Computed values

| crystal | symmetry | case | measured | method | remark | result |
|---|---|---|---|---|---|---|
| LiNbO3-type zinc tin trioxide | No. 161 | - | - | SevenNet-l3i5 (machine-learned potential) | - | formation energy per atom -1.5 eV/atom |
| FeIr7 | Fm-3m | at 10 GPa | - | r²SCAN | not the ground state | spin polarization near the Fermi level 0.23 %; maximum atom-resolved spin moment 3.460 μ_B |
| V3B2 | P4/mbm | - | band gap = 0 eV (metallic, no gap) | HSE | - | computed band gap 0.0 eV |
| cubic Rb2GeF6 | Fm-3m | - | - | GLLB-SC | doubtful: the pseudopotential, basis or grid may have caused an error | conduction-band effective mass 1.00 m0 |
| BeCu2GeSeS3 | Cm | - | - | r²SCAN | - | volume 18 Å³/atom |
| LuTi2Ga4 | I4/mmm | - | - | r²SCAN | - | volume 17 Å³/atom |
| hexagonal close-packed argon | - | - | - | r2SCAN+D3(BJ) | without LO-TO splitting | highest Γ-point phonon frequency 69 cm⁻¹ |
| CrRuTa<sub>2</sub> | No. 123 | - | - | r²SCAN | - | volume 15 Å³/atom |
| In<sub>2</sub>NSb | No. 160 | - | - | HSE | - | near-Fermi-level density of states (DOS, window half-width ≈ 0.2 eV) 0.359 states/eV per atom |
| HNa<sub>3</sub>S | No. 221 | - | - | GGA-PBEsol | doubtful | ε(0) 15 |
| Mg2CdZn2O5 | R3m | - | - | HSE | - | computed band gap 2.4 eV |
| Ca<sub>2</sub>O<sub>3</sub>V | No. 71 | - | - | BLYP | doubtful | conduction-band effective mass 1.29 m0 |
| AgLuSSe | No. 166 | -3% biaxial strain in the (11-20) plane | - | GGA-PBEsol | - | volume 21 Å³/atom |
| NbSnS2Se2 | P-3m1 | - | - | vdW-DF2 | - | lowest optical phonon frequency at Γ (imaginary shown as negative) 27.78 cm⁻¹ |
| AgPS | No. 62 | +2.4% biaxial strain in the (001) plane | - | r²SCAN | - | strain energy per atom 5.848 meV atom⁻¹; average in-plane stress (tensile positive) 1.806 GPa |
| H<sub>6</sub>RuSrZn | No. 160 | - | - | HSE | without LO-TO splitting | highest Γ-point phonon frequency 1944 cm⁻¹ |
| Br<sub>6</sub>K<sub>2</sub>LaRb | No. 146 | -1% biaxial strain in the (0001) plane | - | N12 | - | computed band gap 3.3 eV |
| RuTeTi | No. 216 | - | - | RPA@r2SCAN | - | formation energy per atom -0.6 eV/atom |
| Pb2MgSnTe4 | P2/m | - | - | GGA-PBEsol | - | lowest optical phonon frequency at Γ (imaginary shown as negative) 29.42 cm⁻¹ |
| SrCuIn2Ge | I4mm | - | - | r²SCAN | - | near-Fermi-level density of states (DOS, window half-width ≈ 0.2 eV) 0.238 states/eV per atom; free-carrier plasma energy averaged over all directions 4.590 eV; in-plane Drude plasma frequency 5.258 eV; bare c-axis plasma frequency ω<sub>p</sub>,c 2.814 eV; ⟨ρλ⟩ (orientational average) 22.03 10⁻¹⁶ Ω m²; product of resistivity and electron mean free path in the ab plane 17.11 10⁻¹⁶ Ω m² |
| Ag<sub>4</sub>In<sub>3</sub>La<sub>2</sub>Zn | No. 38 | +4.5% shear strain between [100] and [010] | - | HSE | - | strain energy per atom 5.576 meV atom⁻¹; shear stress τ 1.539 GPa |
| AlMg<sub>3</sub>Zr<sub>4</sub> | No. 123 | - | - | r²SCAN | - | formation energy per atom 0.0 eV/atom |
| ordered AlP<sub>0.25</sub>As<sub>0.5</sub>Sb<sub>0.25</sub> | No. 111 | +2.4% uniaxial strain along [110], other dimensions held | - | r²SCAN | - | average nearest-neighbor distance 2.470 angstrom; shortest center-to-vertex distance in the Al coordination polyhedron 2.428 angstrom; largest Al–ligand distance in the first coordination shell 2.625 angstrom |
| CuKTe | No. 194 | - | - | HSE03 | - | computed band gap 1.5 eV |
| Cu<sub>5</sub>Sn | No. 155 | - | - | GGA-PBEsol | - | volume 13 Å³/atom |
| Pd<sub>3</sub>Sn | No. 139 | - | - | r2SCAN+rVV10 | - | near-Fermi-level density of states (DOS, window half-width ≈ 0.2 eV) 0.321 states/eV per atom; Fermi velocity averaged over the Fermi surface 8.593 10⁵ m/s |
| GeMoPdSi | No. 31 | - | - | HISS | - | volume 15 Å³/atom |
| PtS<sub>2</sub>Se<sub>4</sub>Ti<sub>2</sub> | No. 156 | on the lattice of Sn2PtS2Se4 | - | rVV10 | without LO-TO splitting | highest Γ-point phonon frequency 284 cm⁻¹ |
| CRhW<sub>2</sub> | No. 194 | - | - | HSE | doubtful: it includes the strain energy of another functional's geometry | formation energy per atom 0.0 eV/atom |
| quartz-type germanium oxide | - | - | band gap = 6.6 eV (hexagonal, quartz type) | DD-RSH-CAM | - | computed band gap 8.1 eV |
| CaIn<sub>2</sub>O<sub>4</sub> (calcium indium oxide) | No. 227 | -3.6% biaxial strain in the (001) plane | unstrained CaIn2O4 (Pnma): band gap = 3.2 eV (powder, approximate, RuO2-loaded photocatalyst) | HSE | - | computed minimum direct energy gap 3.564 eV; strain energy per atom 15.24 meV atom⁻¹; average in-plane stress (tensile positive) -4.924 GPa |
| BaInLaZn<sub>3</sub> | No. 156 | - | - | WC | - | volume 26 Å³/atom |